Calculated properties

Compound & System & Method & Remark & 0 K thermochemical limit for the reaction [eV] \\
\hline
gas-phase dissociative electron attachment e⁻ + BEtCl → BEt + Cl⁻ & - & r2SCAN-D4//ωB97X-D3(BJ) & not checked against measurements & 1.00 \\
formation of the GaH2(PH3)⁺/H⁻ ion pair in electron collisions with free GaH3(PH3) molecules & - & PBE0-D3(BJ)//ωB97X-D3(BJ) & not checked against measurements & 8.65 \\
reaction CHF2Br(g) + e⁻ → CHFBr(g) + F⁻(g) & - & B2GP-PLYP-D3(BJ)//ωB97X-D3(BJ) & not checked against measurements & 1.58 \\
gas-phase electron-impact dissociative ionization ZrF(OH) + e⁻ → OH⁺ + ZrF + 2e⁻ & - & r2SCAN-D4//ωB97X-D3(BJ) & not checked against measurements; a ground state's spin is unsure & 18.55 \\
the gas-phase ion-pair formation e⁻ + WO2(NH2) → WO2⁺ + NH2⁻ + e⁻ & - & ωB97M-V//ωB97X-D3(BJ) & not checked against measurements & 12.83 \\
gas-phase ion-pair formation e⁻ + Bi(vinyl)3 → Bi(vinyl)2⁺ + C2H3⁻ + e⁻ & - & PBE0-D3(BJ)//ωB97X-D3(BJ) & not checked against measurements & 8.78 \\
the gas-phase dissociative ionization e⁻ + PbF3 → PbF2 + F⁺ + 2 e⁻ & - & ωB97M-V//ωB97X-D3(BJ) & not checked against measurements & 18.87 \\
gas-phase dissociative ionization e⁻ + Fe(dmbd)(CO)2 → Fe(CO)2 + dmbd⁺ + 2 e⁻ & dmbd: 2,3-dimethylbutadiene & ωB97M-V//ωB97X-D3(BJ) & not checked against measurements; a ground state's spin is unsure & 10.34 \\
gas-phase dissociative electron attachment e⁻ + Zn(allyl)Me → ZnMe + allyl⁻ & - & B2GP-PLYP-D3(BJ)//ωB97X-D3(BJ) & not checked against measurements & 1.97 \\
the gas-phase dissociative electron attachment e⁻ + MgEt(OH) → Mg(OH)⁻ + C2H5 & - & r2SCAN-D4//ωB97X-D3(BJ) & not checked against measurements & 1.09 \\
gas-phase dissociative electron attachment e⁻ + AsH2(NEtMe) → AsH2⁻ + NEtMe & - & CCSD(T)//ωB97X-D3(BJ) & not checked against measurements & 1.04 \\
gas-phase dissociative electron attachment e⁻ + Zr(NCO)(OMe)3 → Zr(OMe)3⁻ + NCO & - & r2SCAN-D4//ωB97X-D3(BJ) & not checked against measurements & 4.94 \\
the gas-phase ion-pair formation e⁻ + RuO2H → Ru(O)H⁺ + O⁻ + e⁻ & - & CCSD(T)//ωB97X-D3(BJ) & not checked against measurements; some of this molecule's thresholds have a large triples correction; a ground state's spin is unsure & 13.04 \\
gas-phase ion-pair formation e⁻ + AlH2(NHMe) → AlH2⁻ + NHMe⁺ (rearranged) + e⁻ & - & ωB97M-V//ωB97X-D3(BJ) & not checked against measurements & 9.22 \\
gas-phase DEA channel In(OSiH3) + e⁻ → In⁻ + SiH3O & - & B2GP-PLYP-D3(BJ)//ωB97X-D3(BJ) & not checked against measurements; an atom's spin-orbit lowering may be too small & 4.31 \\
reaction MoOClBr(g) + e⁻ → MoClBr(g) + O⁻(g) & - & PBE0-D3(BJ)//ωB97X-D3(BJ) & not checked against measurements & 5.06 \\
gas-phase dissociative ionization e⁻ + Nb(NtBu)Br → Nb(NtBu) + Br⁺ + 2 e⁻ & - & PBE0-D3(BJ)//ωB97X-D3(BJ) & not checked against measurements & 15.79 \\
gas-phase dissociative ionization e⁻ + N2 → N⁺ + N + 2 e⁻ & parent molecule: nitrogen & ωB97M-V//ωB97X-D3(BJ) & - & 24.34 \\
production of SiH3⁻ plus P(SiH3)2 by dissociative attachment of a free electron to vapor-phase P(SiH3)3 & - & r2SCAN-D4//ωB97X-D3(BJ) & not checked against measurements & 1.66 \\
gas-phase dissociative ionization e⁻ + Rh(Me-amd) → Rh + Me-amd⁺ (rearranged) + 2 e⁻ & Me-amd: N,N'-dimethylacetamidinato & PBE0-D3(BJ)//ωB97X-D3(BJ) & not checked against measurements; a ground state's spin is unsure; an atom's spin-orbit lowering may be too small & 10.94 \\
the gas-phase ion-pair formation e⁻ + SiMe3(CH2Ph) → SiMe3⁺ + CH2Ph⁻ + e⁻ & - & r2SCAN-D4//ωB97X-D3(BJ) & not checked against measurements & 8.60 \\
the gas-phase dissociative electron attachment e⁻ + AlH(SiMe3) → AlH⁻ + SiMe3 & - & PBE0-D3(BJ)//ωB97X-D3(BJ) & not checked against measurements & 1.31 \\
dissociative electron ionisation of an isolated YBr2(NH2) molecule into YBr2⁺, neutral NH2 and 2 outgoing electrons & - & r2SCAN-D4//ωB97X-D3(BJ) & not checked against measurements & 10.69 \\
gas-phase ion-pair formation e⁻ + ZnMe2(NMe3) → ZnMe(NMe3)⁺ + CH3⁻ + e⁻ & - & ωB97M-V//ωB97X-D3(BJ) & not checked against measurements & 7.83 \\